With B2GP-PLYP-D3(BJ)//ωB97X-D3(BJ), we obtain for the reaction AsH(CH=CH2)(g) + e⁻ → AsH⁻(g) + C2H3(g) (remark: not checked against measurements) a minimum energy thermochemically required for the reaction at 0 K of 2.01 eV. With r2SCAN+rVV10, we obtain for the band of the rock of CH3 bonded to Si (mixed with the wag of SiH2 bonded to C and Ge; 2 modes per cell) at the reacting site after the step SiH3CH3(g) → SiH2CH3* + H* (at neighbouring atoms of two dimers in one row (bare Ge and bare Ge)) on clean Si(001)-(2×1) surface (2.4 nm² cell) (remark: the product may have lower forms) an intensity-weighted band center in the harmonic approximation of 855 1/cm and a harmonic band position after H → D exchange of 668 1/cm. With ωB97M-V//ωB97X-D3(BJ), we obtain for the loss of Cl⁻ from SiCl2(CO) on gas-phase electron attachment to leave neutral SiCl(CO) (remark: not checked against measurements) a minimum energy thermochemically required for the reaction at 0 K of 0.34 eV. Calculations on Cu solute at the Σ9(114)[1-10] STGB in bcc Mo (one solute atom per 0.84 nm²) with r2SCAN (remark: this method missed its lab check) yield a segregation energy at the most stable site, relative to a substitutional site in bulk Mo (negative = favorable segregation) of -1.08 eV. Calculations on a pair made of zinc on the gallium site and zinc on the gallium site in InGaZnO4 (space group P2/m) (Ga and Zn ordered in rows, charge 0, spin 1, about C2h symmetry, nucleus: In with 6 O at 2.16 to 2.21 Å, 3.27 Å from the atom with the most spin, mean of 2 alike) with r2SCAN on HSE06 geometries (remark: the isotropic part lacks core polarization) yield an isotropic hyperfine coupling constant a_iso for ¹¹⁵In of -14.8 MHz and an axial hyperfine parameter b for indium-115 (with A∥ = a + 2b) of -0.09 MHz. With r2SCAN+rVV10, we obtain for O solute at the Rh(111)∥BLG coincidence-lattice interface (one solute atom per 0.81 nm², matched at 13:16 surface cells, rotated by 13.9°, graphene strained by -1.6% and -1.6%) (remark: not checked against measurements; an idealized interface, with no sites tried inside the graphene) a solute binding energy at the most stable site relative to an interstitial site in bulk Rh, negative if bound of -3.02 eV. Calculations on the reaction OH* + aniline → NHPh* + H2O on amorphous Ta2O5 with 4.7 OH/nm² (1.27 nm² cell) with HSE06-D3(BJ)//r2SCAN+rVV10 (remark: r2SCAN+rVV10 missed its lab check on barriers; one patch of a glass that a learned potential made; the slab has a lower form) yield an activation barrier relative to the adsorbed state of 1.45 eV and a transition-state level, with the zero of energy at the separated reactants of -0.17 eV. Calculations on Rh-for-Hf substitution in amorphous Hf41Si11N48 (mean over sites) with r2SCAN (remark: not checked against measurements; a learned potential made the glass; some hops differ from the host atom's; some hops don't start from their lowest state; sites were chosen for an easy hop of the host's atom) yield an E_bind to an adjacent Hf vacancy (> 0 for attraction) of -0.98 eV and a vacancy-mechanism activation energy referenced to Hf self-diffusion, ΔEm − Eb with Eb positive for attraction of 0.05 eV. With PW6B95-D3(BJ)//ωB97X-D3(BJ), we obtain for the vapor-phase conversion of Si(CH3)4 and AlH3 into SiH(CH3)3 and AlH2(CH3) by exchange of ligands (remark: not checked against measurements) a ΔH‡(298 K) relative to separated reactants on the singlet surface of 79.5 kJ/mol. Calculations on the gas-phase reaction Se(iPr)2 → SeH(iPr) + propene with CCSD(T)//PBE0-D3(BJ) (remark: not checked against measurements) yield a ΔH^‡(298 K), single step of 242.2 kJ/mol. Calculations on a Zr atom (bonded to 4 I, and to O of the surface) of intact adsorbed ZrI4 on α-cristobalite SiO2(101) with 4.9 single silanols per nm² (coverage 0.61 per nm²) with HSE06 ΔSCF on r2SCAN+rVV10 geometries (remark: its lab check passed, but had no case like this; its calibration, in a metal, may not carry over; less sure for a transition metal in a compound) yield a Zr 3d5/2 core-electron binding energy (CEBE) from the adsorbate-free substrate's vacuum level on a scale anchored to one measured line of 187.45 eV. Calculations on oxygen interstitial (O_i) in amorphous In-Ga oxide with In:Ga = 1:5 (at a site where it rests at charge 0 as a peroxide ion, with O bonded to Ga at 1.91 Å, Ga at 2.07 Å, and O bonded to Ga at 1.98 Å, Ga at 2.29 Å, Fermi level at the conduction band minimum, against ½O2) with DD-PBE0 (remark: a learned potential made the glass; not checked against measurements, and a related check on crystals missed; a single hole may be bound too weakly; one site in one model) yield a ΔEf (charge -1) of -0.16 eV. Calculations on Mg on Si's site next to a vacancy of N in β-Si3N4 (space group P63/m) (charge -1, on the N site with 3 Si at 1.73 Å, atom: Mg with 3 N at 1.94 to 1.95 Å, part of the defect) with r2SCAN ΔSCF (remark: such values missed their lab check, which had only other elements; the frozen core may make Mg's shifts 10 to 20% too large) yield a Mg 2p binding energy minus that of magnesium substituting for silicon in charge state -2 of 1.50 eV, an initial-state component of the Mg 2p XPS chemical shift, referenced to magnesium substituting for silicon in the -2 charge state of 1.60 eV and a core-hole screening contribution to the Mg 2p binding-energy shift with respect to substitutional Mg_Si with charge -2 of -0.10 eV. With optB88-vdW//r2SCAN+rVV10, we obtain for the reaction [C4H7O]* + HfCl4 → Cl* + [C4H7O]HfCl3* at a full inhibitor layer of butanal (bound by butanal → C4H7O* + ½ H2; 5.6 per nm²) on bare TiN(100) surface (1.78 nm² cell) (remark: not checked against measurements; in the adsorbed product the ligand only bridges to the surface) an energy change of reaction from isolated reactants to adsorbed products of 0.03 eV. Calculations on the reaction SiCl2F2* → SiClF2* + Cl* on Ni/Si-terminated NiSi(111) with rev-vdW-DF2 (remark: this method missed its lab check) yield an energy barrier for the surface reaction from the adsorbed initial state of 0.60 eV and an Ea,app (from the gas-phase reactant) of 0.26 eV. With PBEsol, we obtain for polar orthorhombic (Pca21) Hf0.5Zr0.5O2 with Gd on 6.25% of the cation sites, Sc on 6.25% of the cation sites and compensating vacancies on 3.12% of the O sites (stress-free, one quasi-random Hf14Zr14Gd2Sc2O62 cell, uniform polarization reversal with oxygen crossing the cation planes, through Pbcm) (remark: not checked against measurements; the polar phase is strongly distorted) an energy barrier to polarisation reversal, ΔEb of 158.9 meV per formula unit, an E_reversed − E_initial (dopants fixed in place) of 31.6 meV per formula unit and a Ps along c (ΔP/2) of 72.8 μC/cm². Calculations on the WS2/Ga2S3 heterobilayer with polar α-In2Se3-type Ga2S3 (2×2 on √3×√3 cells, rotated by 30°, the polar layer strained to fit, as the polar layer's dipole switches from away from WS2 to toward it) with HSE06 on r2SCAN+rVV10 geometries (remark: not checked against measurements) yield a change in the valence band discontinuity ΔEv (WS2 minus polar layer) of -1.548 eV, a change in the conduction band discontinuity ΔEc (WS2 minus polar layer) of -1.571 eV and an atom-averaged electrostatic potential shift, WS2 minus polar layer of 1.554 V. Calculations on the gas-phase dissociative ionization e⁻ + MoSF3 → MoF3⁺ + S + 2 e⁻ with ωB97M-V//ωB97X-D3(BJ) (remark: not checked against measurements) yield a minimum energy thermochemically required for the reaction at 0 K of 13.16 eV. With PBE0-D3(BJ), we obtain for the gas-phase reaction [In(SiMe3)3]2 → 2 In(SiMe3)3 (remark: not checked against measurements) a heat of dissociation at 298 K of 110.5 kJ/mol and an entropy change of the reaction at 298 K and 1 bar of 307 J/(mol K). With RPBE on rescaled rev-vdW-DF2 geometries, we obtain for I in place of one N atom in the top plane of the N-terminated ε-TaN(10-11) surface (I relaxes off the site) (remark: the same calculation in rev-vdW-DF2 missed its lab check on pure metals; metastable, as the impurity lies lower away from the site) a substitution energy (I taken from gaseous HI minus ½ H2, N returned to gaseous NH3 minus 3/2 H2) of -0.30 eV and an energy of segregation from the corresponding site 4.8 Å deep to this site (negative if favorable) of -10.71 eV. Calculations on aluminum incorporated on the nitrogen sublattice in WN (space group Pm-3m) (rich limits set by the pure elements or spontaneous vacancies, ignoring other compounds) with optB86b-vdW on r2SCAN geometries (remark: not checked against measurements) yield an E_sol(Al), W-rich, μ_Al = E_bulk(Al) of 0.26 eV and an E_sol(Al), N-rich, μ_Al = E_bulk(Al) of 1.34 eV. Calculations on the Si-N cleavage reaction in the SiN_x wet etch by aqueous H3PO4 (model cluster Si(NHSiH3)3-NH2) (3 further explicit waters, etchant at 1 mol/L, associative path) with ωB97M-V/C-PCM//B3LYP-D4 (remark: this method missed its lab check; ωB97M-V's Si-N barriers are far below those from measured etch rates) yield a Gibbs free energy barrier at 25 °C (largest rise from the reactants or any preceding minimum) of 32.3 kJ/mol and a log₁₀(k_TST/s⁻¹) per bond (25 °C, [etchant] = 1 M) of 7.1. With r2SCAN, we obtain for O vacancy in the vicinity of the a-InGaZnO4/a-HfO2 interface (0.0 Å into the amorphous HfO2 from interface 1, total charge +1, reaction: H in the O vacancy → the vacancy + H on a nearby anion) (remark: one path at one site in one model; an end point may not be fully relaxed; may include a change elsewhere in the stack; more than one step, with one saddle converged; the path dips below its start; not checked against measurements) a forward energy barrier of 1.27 eV. Calculations on the reaction ScH(g) → Sc(g) + H(g) with B2GP-PLYP-D3(BJ)//ωB97X-D3(BJ) (remark: not checked against measurements; a ground state's spin is unsure) yield a ΔE_diss(0 K) of 2.12 eV. Calculations on the reaction OH* + SiMe3(NHSiMe3) → hmds* + H2O (SiMe3(NHSiMe3) = hexamethyldisilazane) on amorphous HfO2 with 6.7 OH per nm² (1.19 nm² cell, gas at 10 Pa) with transition-state theory on rev-vdW-DF2//r2SCAN+rVV10 (remark: this method missed its lab check on sticking probabilities; one patch of a glass that a learned potential made; with estimated vibrations) yield a log₁₀ of the net reaction rate per surface site (s⁻¹) at 150 °C, side reactions ignored of -11.2, a log₁₀ of the net reaction rate per surface site (s⁻¹) at 250 °C, side reactions ignored of -9.4, a log₁₀ of the net reaction rate per surface site (s⁻¹) at 350 °C, side reactions ignored of -8.1 and a log₁₀ of the net reaction rate per surface site (s⁻¹) at 450 °C, side reactions ignored of -7.2. Calculations on the gas-phase dissociative electron attachment e⁻ + Se(SH)2 → Se(SH) + SH⁻ with B2GP-PLYP-D3(BJ)//ωB97X-D3(BJ) (remark: not checked against measurements) yield a minimum energy thermochemically required for the reaction at 0 K of -0.08 eV. With r2SCAN+rVV10, we obtain for the reaction HfCl4 → HfCl3* + Cl* (dissociative adsorption) on bare RuO2(110) surface (1.18 nm² cell) (remark: r2SCAN+rVV10's magnetism here may be an artefact) a net charge of the reacting Ru atom from Bader analysis of the transition state of 1.78 e, a net charge of the reacting Hf atom from Bader analysis of the transition state of 2.47 e and a net charge of the reacting Cl atom from Bader analysis of the transition state of -0.55 e. With r2SCAN, we obtain for a pair made of silicon incorporated on the gallium sublattice and hydrogen in an interstitial position in β-Ga2O3 (charge 0, at a 4-fold site of Ga, C1 symmetry, local vibrational mode: the 3rd highest of 5, a bend or wag of H across its bonds to Si and Ga) a ν_harm of 1204 1/cm and a harmonic frequency with the defect's H replaced by D of 897 1/cm. Calculations on an isolated pair of neutral Ar and Sc atoms (lowest electronic state found, relative to the separate atoms) with scalar-relativistic r2SCAN (remark: not checked against measurements) yield a pair interaction energy at an interatomic distance of 1.8 Å of 4.822 eV, a pair interaction energy at an interatomic distance of 2 Å of 2.264 eV, a pair interaction energy at an interatomic distance of 2.2 Å of 1.118 eV, a pair interaction energy at an interatomic distance of 2.4 Å of 0.611 eV, a pair interaction energy at an interatomic distance of 2.6 Å of 0.358 eV and a pair interaction energy at an interatomic distance of 2.8 Å of 0.228 eV. With rev-vdW-DF2, we obtain for gaseous Cu2(iPr-amd)2 in the saturated vapor over solid Cu2(iPr-amd)2 (molecular crystal, space group C2/c, 4 formula units per primitive cell) (remark: this method missed its lab check on differences between like compounds; melting and decomposition are ignored; this method overstates metal-organics' vapor pressures, on average over tenfold; a very soft mode may overstate the entropy and pressure; this functional's sublimation energies depend on the pseudopotentials) a mole fraction at T(P_vap = 1 Torr) of 1. Calculations on the aqueous cleavage of the Si-H bond of Si(SiH3)F2-H (a cluster model of silicon) by water (3 further explicit waters, in pure water, associative path) with DLPNO-CCSD(T)/CBS//B3LYP-D4 plus ωB97M-V/SMD solvation (remark: this method missed its lab check) yield a Gibbs free energy barrier at 25 °C (largest rise from the reactants or any preceding minimum) of 74.6 kJ/mol and a log10 k (Eyring, per bond, k in s⁻¹, 25 °C, pure water) of -0.3. With ωB97M-V//PBE0-D3(BJ), we obtain for gaseous Mn(tfac)2 (tfac: trifluoroacetylacetonato) a multiplicity of the most stable spin state of 6.